We ran r2SCAN on cubic CsInH4 (space group F-43m) and found that its ρ_calc is 3.023 g/cm3, its avg. NN distance rNN is 2.038 Å, its lattice parameter a is 8.209 Å and its ⟨dNN⟩ (In site, 4-fold coordination) is 1.765 Å.
When tetragonal WPdNi2 (space group I-4m2) is calculated with r2SCAN, the ρ_calc is 13.34 g/cm3, the avg. NN distance rNN is 2.560 Å, the lattice parameter a is 3.620 Å, the c-axis lattice parameter is 7.747 Å and the ⟨dNN⟩ (Pd site, 12-fold coordination) is 2.621 Å.
We ran r2SCAN on TiAlCu2 (space group P4/nmm) and found that its ρ_calc is 6.180 g/cm3, its avg. NN distance rNN is 2.536 Å, its lattice parameter a is 2.908 Å, its c-axis lattice parameter is 12.83 Å and its ⟨dNN⟩ (Al site, 10-fold coordination) is 2.704 Å.
We ran HSE06 on TiSnO4 (space group I41md) and found that its ρ_calc is 5.712 g/cm3, its avg. NN distance rNN is 1.963 Å, its lattice parameter a is 6.600 Å, its c-axis lattice parameter is 6.155 Å, its average nearest-neighbor distance around Sn (CN = 6) is 2.049 Å and its average nearest-neighbor distance around Ti (CN = 6) is 1.969 Å.
We ran r2SCAN on hexagonal YVN2 (space group P6_3/mmc) and found that its ρ_calc is 6.274 g/cm3, its avg. NN distance rNN is 2.193 Å, its lattice parameter a is 3.095 Å, its c-axis lattice parameter is 10.71 Å and its ⟨dNN⟩ (V site, 6-fold coordination) is 2.150 Å.
When monoclinic Sc4Pd3PtZn2 (space group Cm) is calculated with r2SCAN, the ρ_calc is 7.618 g/cm3, the avg. NN distance rNN is 2.624 Å, the lattice parameter a is 6.977 Å, the b lattice parameter is 7.654 Å, the c-axis lattice parameter is 6.979 Å and the β (conventional cell) is 105.2 °.
When tetragonal MnCo2Pd (space group P4mm) is calculated with PBEsol, the ρ_calc is 9.455 g/cm3, the avg. NN distance rNN is 2.471 Å, the lattice parameter a is 2.699 Å, the c-axis lattice parameter is 6.734 Å and the ⟨dNN⟩ (Mn site, 12-fold coordination) is 2.630 Å.
When orthorhombic MgRuZn (space group Imma) is calculated with r2SCAN, the ρ_calc is 6.732 g/cm3, the avg. NN distance rNN is 2.664 Å, the lattice parameter a is 5.039 Å, the b lattice parameter is 5.051 Å, the c-axis lattice parameter is 7.395 Å and the ⟨dNN⟩ (Ru site, 12-fold coordination) is 2.771 Å.
We ran PBEsol on AgSn4 (space group Ccce) and found that its ρ_calc is 7.755 g/cm3, its avg. NN distance rNN is 2.860 Å, its lattice parameter a is 6.517 Å, its b lattice parameter is 11.63 Å, its c-axis lattice parameter is 6.582 Å and its ⟨dNN⟩ (Ag site, 8-fold coordination) is 2.880 Å.
We ran r2SCAN on monoclinic Si2TeS3 (space group C2) and found that its ρ_calc is 3.017 g/cm3, its avg. NN distance rNN is 2.203 Å, its lattice parameter a is 10.38 Å, its b lattice parameter is 5.683 Å, its c-axis lattice parameter is 6.058 Å and its β (conventional cell) is 120.4 °.
We ran PBEsol on NaAgTe (space group Cmme) and found that its ρ_calc is 4.676 g/cm3, its avg. NN distance rNN is 2.799 Å, its lattice parameter a is 7.795 Å, its b lattice parameter is 9.478 Å and its ⟨dNN⟩ (Te site, 2-fold coordination) is 2.622 Å.
When monoclinic LuScIn2N4 (space group P2/m) is calculated with r2SCAN, the ρ_calc is 8.343 g/cm3, the avg. NN distance rNN is 2.306 Å, the lattice parameter a is 5.620 Å, the b lattice parameter is 3.317 Å, the c-axis lattice parameter is 5.741 Å and the β (conventional cell) is 109.9 °.
When tetragonal LiAgGa2Te4 (space group I-4) is calculated with PBEsol, the ρ_calc is 5.378 g/cm3, the avg. NN distance rNN is 2.653 Å, the lattice parameter a is 6.283 Å, the c-axis lattice parameter is 11.96 Å, the average nearest-neighbor distance around Li (CN = 4) is 2.710 Å and the average nearest-neighbor distance around Ag (CN = 4) is 2.744 Å.
When cubic TiAuGa (space group F-43m) ((001) in-plane biaxial strain of -3.6%) is calculated with r2SCAN, the ρ_calc is 9.658 g/cm3, the avg. NN distance rNN is 2.604 Å, the min. Ga–1NN distance is 2.604 Å, the longest Ga bond length in the first coordination shell is 2.604 Å and the relative change in the (001) interplanar spacing is 5.092 %.
When C (space group Fd-3m) (-1% uniaxial strain along [110]) is calculated with r2SCAN, the ρ_calc is 3.558 g/cm3, the avg. NN distance rNN is 1.534 Å, the min. C–1NN distance is 1.534 Å, the longest C bond length in the first coordination shell is 1.543 Å and the average lateral strain is 0.060 %. Experimentally, unstrained C (diamond, Fd-3m) has a density of 3.5 g/cm³ (CVD).
When MnTe (space group P63/mmc) is calculated with PBEsol (remark: not the ground state), the ρ_calc is 7.310 g/cm3, the avg. NN distance rNN is 2.767 Å, the lattice parameter a is 4.130 Å, the c-axis lattice parameter is 5.614 Å and the ⟨dNN⟩ (Mn site, 8-fold coordination) is 2.777 Å. Measurements on MnTe (hexagonal, P63/mmc) find a density of 6 g/cm³ (298 K).
We ran r2SCAN on Au2GaAlO4 (space group P-6m2) and found that its ρ_calc is 9.947 g/cm3, its avg. NN distance rNN is 1.995 Å, its lattice parameter a is 2.951 Å, its c-axis lattice parameter is 24.56 Å and its ⟨dNN⟩ (Au site, 2-fold coordination) is 2.102 Å.
When orthorhombic Ta2V2CN3 (space group Pmm2) is calculated with r2SCAN, the ρ_calc is 10.83 g/cm3, the avg. NN distance rNN is 2.142 Å, the lattice parameter a is 2.879 Å, the b lattice parameter is 5.555 Å, the c-axis lattice parameter is 4.962 Å and the ⟨dNN⟩ (V site, 6-fold coordination) is 2.139 Å.
When RbAuI2 (space group P63/mmc) is calculated with r2SCAN, the ρ_calc is 3.629 g/cm3, the avg. NN distance rNN is 2.850 Å, the lattice parameter a is 5.913 Å, the c-axis lattice parameter is 16.21 Å and the ⟨dNN⟩ (Rb site, 6-fold coordination) is 3.727 Å.
We ran r2SCAN on trigonal CsLuSe2 (space group P-3m1) and found that its ρ_calc is 6.113 g/cm3, its avg. NN distance rNN is 3.039 Å, its lattice parameter a is 4.147 Å, its c-axis lattice parameter is 8.497 Å and its ⟨dNN⟩ (Lu site, 6-fold coordination) is 2.847 Å.
We ran HSE06 on monoclinic SrMoO4 (space group P2_1/m) and found that its ρ_calc is 4.381 g/cm3, its avg. NN distance rNN is 1.868 Å, its lattice parameter a is 4.346 Å, its b lattice parameter is 5.820 Å, its c-axis lattice parameter is 7.430 Å and its β (conventional cell) is 92.84 °. When SrMoO4 (I41/a) is measured, the density is 4.662 g/cm³ (298 K).
We ran r2SCAN on BaCuGe3 (space group I4mm) and found that its ρ_calc is 6.564 g/cm3, its avg. NN distance rNN is 2.710 Å, its lattice parameter a is 4.553 Å, its c-axis lattice parameter is 10.22 Å and its d_avg (Ge site to first-shell neighbours) is 2.534 Å.
We ran HSE06 on rhombohedral RbNa2P (space group R-3m) and found that its ρ_calc is 2.271 g/cm3, its avg. NN distance rNN is 3.034 Å, its lattice parameter a is 4.905 Å and its ⟨dNN⟩ (P site, 6-fold coordination) is 2.895 Å.
We ran PBEsol on monoclinic Ge2SnTe3S (space group Cm) and found that its ρ_calc is 5.841 g/cm3, its avg. NN distance rNN is 2.699 Å, its lattice parameter a is 15.27 Å, its b lattice parameter is 3.942 Å, its c-axis lattice parameter is 7.021 Å and its β (conventional cell) is 114.0 °.